Crystal, Symmetry, System, Functional, Result
ordered In₀.₅Ga₀.₅Sb, No. 5, "Se incorporated on the Sb sublattice (site 1 of 6), x_Se = 5.56%", GGA-PBEsol, length of lattice vector a 14.08 Å; b 6.318 Å; length of lattice vector c 8.930 Å; average distance from the impurity site to the 4 nearest atoms 2.696 Å; atomic volume change ΔΩ/Ω0 -0.069 %
kyanite (Al2SiO5), P-1, "Ge substituting for Si (site 2 of 2), 1 in 4", r²SCAN, length of lattice vector a 5.587 Å; b 7.160 Å; length of lattice vector c 7.891 Å; average distance from the impurity site to the 4 nearest atoms 1.746 Å; atomic volume change ΔΩ/Ω0 1.382 %
cobalt nickel silicide Co₂NiSi₆, No. 164, "Fe incorporated on the Co sublattice, x_Fe = 12.5%", GGA-PBE, length of lattice vector a 3.794 Å; length of lattice vector c 9.347 Å; average distance from the impurity site to the 8 nearest atoms 2.312 Å; atomic volume change ΔΩ/Ω0 0.141 %
ordered PbS₀.₅Se₀.₅, No. 12, "Al incorporated on the Pb sublattice (next to 2 S and 4 Se), x_Al = 6.25%", r²SCAN, length of lattice vector a 14.21 Å; b 4.262 Å; length of lattice vector c 7.398 Å; average distance from the impurity site to the 6 nearest atoms 2.594 Å; atomic volume change ΔΩ/Ω0 -1.575 %
HgSeTeZn, No. 156, "Br incorporated on the Te sublattice, substitution level 1/9", GGA-PBEsol, length of lattice vector a 4.258 Å; length of lattice vector c 7.206 Å; average distance from the impurity site to the 4 nearest atoms 2.906 Å; atomic volume change ΔΩ/Ω0 -0.181 %
lanthanum telluride La₈Te, No. 189, -, GGA-PBEsol, length of lattice vector a 9.582 Å; length of lattice vector c 3.828 Å
Ti2CrSi6, C222, -, GGA-PBE, length of lattice vector a 4.624 Å; b 8.097 Å; length of lattice vector c 6.445 Å; ρ 4.352 g/cc; average distance from each atom to its closest neighbor 2.505 Å; minimum nearest-neighbour distance 2.492 Å
tungsten oxide W₃O₈, No. 65, -, GGA-PBE, length of lattice vector a 6.554 Å; b 10.32 Å; length of lattice vector c 3.820 Å; ρ 8.735 g/cc; average distance from each atom to its closest neighbor 1.926 Å; mean W–neighbor distance (6 nearest neighbors) 1.982 Å
AlAs₅Ga₅P, No. 6, "Fe incorporated on the Ga sublattice (site 1 of 5), substitution level 1/10", GGA-PBE, length of lattice vector a 6.947 Å; b 4.009 Å; length of lattice vector c 9.902 Å; average distance from the impurity site to the 4 nearest atoms 2.382 Å; atomic volume change ΔΩ/Ω0 -1.003 %
YGa2, P6/mmm, "Sn substituting for Ga, 25% Sn", GGA-PBE, length of lattice vector a 4.308 Å; length of lattice vector c 4.270 Å; average distance from the impurity site to the 3 nearest atoms 2.668 Å; atomic volume change ΔΩ/Ω0 7.566 %
WMo3S5Se3, Cm, -, PBE+D3(BJ), length of lattice vector a 25.31 Å; b 3.198 Å; length of lattice vector c 5.535 Å
ordered Sr₀.₅Ca₀.₅F₂, No. 123, -, GGA-PBE, length of lattice vector a 4.014 Å; length of lattice vector c 5.710 Å; ρ 3.678 g/cc; average distance from each atom to its closest neighbor 2.438 Å; mean Ca–neighbor distance (8 nearest neighbors) 2.425 Å